Simulation summary

r2SCAN run on layered hexagonal GaN alloyed with Lu (8.33% of the cation sublattice), flat layers imposed, clamped to the wurtzite phase's (0001) plane at 0% biaxial strain, one quasi-random Ga44Lu4N48 cell (remark: not checked against measurements) finished: a lattice parameter = 3.228 Å, lattice constant c = 5.144 Å
B2GP-PLYP-D3(BJ)//ωB97X-D3(BJ) run on gas-phase ion-pair formation e⁻ + cod → C8H11⁺ (SMILES [CH]1/C=C\CC/C=C\C1) + H⁻ + e⁻, parent molecule: 1,5-cyclooctadiene (remark: not checked against measurements) finished: reaction threshold energy from thermochemistry at 0 K = 9.77 eV